| Crystal | Symmetry | Case | Method | Remark | Result |
|---|---|---|---|---|---|
| Pd₃WS₃Se₂ | No. 8 | - | OFR2 | doubtful: the average over energy may be far from the value at the Fermi level itself, and can even change the other way | density of states within about 0.2 eV of the Fermi level 0.439 states/eV per atom |
| Ti₂VB₆ | No. 191 | - | MS2 | - | density of states within about 0.2 eV of the Fermi level 0.276 states/eV per atom |
| Ca₂PtAu | No. 123 | - | WC | doubtful | density of states within about 0.2 eV of the Fermi level 0.409 states/eV per atom |
| Ti₃S₃Se₂Te | No. 146 | at 0.5 GPa | SOGGA11 | - | density of states within about 0.2 eV of the Fermi level 0.319 states/eV per atom |
| YScCu | No. 129 | - | rMS-RPBEl | - | density of states within about 0.2 eV of the Fermi level 1.238 states/eV per atom |
| 1T-niobium(IV) telluride | - | - | PBEsol | - | density of states within about 0.2 eV of the Fermi level 0.685 states/eV per atom; mean Fermi velocity 4.304 10⁵ m/s |
| BaMgAlSn₂ | No. 119 | +2.25% [001]/[100] shear strain | TPSS | - | density of states within about 0.2 eV of the Fermi level 0.396 states/eV per atom |
| bcc gold | - | - | HSE12s | - | density of states within about 0.2 eV of the Fermi level 0.232 states/eV per atom; mean Fermi velocity 17.00 10⁵ m/s |